Computed values

## Hf4FeIr3 in I4/mmm, neutral Fe-on-Hf antisite, 32-atom cell
r2SCAN results
average outward displacement of the defect's nearest neighbors: -0.035 angstrom
maximum atomic displacement in the host lattice: 0.145 angstrom

## monoclinic BaK2S4Th in P2/m, Br dopant on a S site (Br_S) (next to 2 Ba, 3 K and 1 Th), substituted fraction x = 1/16
r2SCAN results
ΔE_sub: 0.76 eV

## hexagonal Nb3Te4 in P63/m, In dopant on a Nb site (In_Nb), substituted fraction x = 1/18
r2SCAN results
average DOS within approximately ±0.4 eV of the Fermi level: 0.385 states/eV per atom

## trigonal Co7Cu4Ni in P3m1
EAM (force field) results
arithmetic mean of the Voigt and Reuss shear moduli: 62.48 GPa
E_VRH: 165.1 GPa
elastic tensor component C11: 246.2 GPa
elastic tensor component C12: 130.7 GPa
elastic tensor component C13: 85.25 GPa
elastic tensor component C33: 289.8 GPa

## ZrRuSb in F-43m, Pb substituting for Sb, 1 in 8
r2SCAN results
average DOS within approximately ±0.4 eV of the Fermi level: 1.060 states/eV per atom

## CuIn4Ni, slab cut parallel to the (101) plane, slab thickness ca. 7 Å, Miller indices {111} in the underlying cubic lattice, Sn substitution at the outermost In positions
rev-vdW-DF2 results
electron work function: 4.42 eV

## tetragonal Pd4W(001) in I4/m, t_film = 5.7 Å
r2SCAN results
electron work function: 4.62 eV

## CaScB4 in P6/mmm
SCAN+rVV10 results
remark: doubtful: it includes the strain energy of another functional's geometry
E_f: -0.55 eV per atom

## rhombohedral C3Nb2TaTi in R3m, neutral C monovacancy (V_C) (site 3 of 3), supercell of 28 atoms
r2SCAN+D3(BJ) results
average DOS within approximately ±0.4 eV of the Fermi level: 0.361 states/eV per atom

## tetragonal As5BGa4 in I-4, neutral B self-interstitial (B_i), 40-atom supercell, elemental reference states
r2SCAN results
remark: doubtful
ΔEf: 3.28 eV

## Mg5Zn4 in I4/mmm
HSE06 results
calculated band gap: 0.00 eV

## hexagonal In3La3RhSn2(10-10) in P-62m, t_film = 13.3 Å
HSE06 results
calculated band gap: 0.00 eV

## In6GaP5As2 in Cm
HSE06 results
calculated width of the largest electronic gap close to EF: 0.729 eV
calculated occupied-unoccupied gap: 0.729 eV

## NiAs-type titanium(II) sulfide, Ag dopant on a Ti site (Ag_Ti), substituted fraction x = 1/18
r2SCAN results
lattice parameter a: 3.319 angstrom
cell parameter along the c axis: 6.362 angstrom
mean dopant-site bond length (CN = 6): 2.587 angstrom
change in cell volume per atom: 2.342 %

## trigonal CNbSe2Ta in P3m1, two-dimensional structure, thickness 1 layer
r2SCAN+D3(BJ) results
remark: doubtful: the differences between the cells may be largely numerical noise or rounding
electron work function: 5.15 eV

## tetragonal Fe5TaTi4 in P4/mmm
SevenNet-0 (machine-learned potential) results
E_f: -0.43 eV per atom

## SrTcO3, (110) film, about 10 Å thick (on the ordered crystal's own axes), with Se for the outermost O
WC results
electron affinity (EA): 4.03 eV

## monoclinic lutetium tungstate (Lu2W3O12) in C2/c
r2SCAN results
remark: doubtful: two programs disagree under PBEsol
β (conventional cell): 109.0 °

## orthorhombic CdMg2S3SeZn in Amm2
PBEsol results
polycrystalline longitudinal sound velocity: 4.856 km/s
speed of sound (shear waves, polycrystal): 2.333 km/s
elastic-constant Debye temperature TD: 274.5 K

## trigonal Mo2S8WZr in P3m1, neutral S monovacancy (V_S) (site 4 of 8), supercell of 36 atoms
r2SCAN+SOC results
average DOS within approximately ±0.4 eV of the Fermi level: 0.214 states/eV per atom

## tetragonal NiPRh(100) in P4/nmm, t_film = 8.7 Å
HISS results
remark: doubtful: it includes the strain energy of another functional's geometry
surface energy σ: 2.03 J/m²

## hexagonal C2Hf3Si in P63/mmc, neutral Si monovacancy (V_Si), 36-atom supercell, elemental reference states
HSE06 results
remark: doubtful: it includes the strain energy of another functional's geometry
ΔEf: 2.14 eV

## orthorhombic CrLaS3 in Pnma
HSE06 results
cell volume per atom: 19.7 A^3/atom

## orthorhombic GaInTe5 in Cmc21
r2SCAN+D3(BJ) results
conduction-band effective mass: 0.25 m₀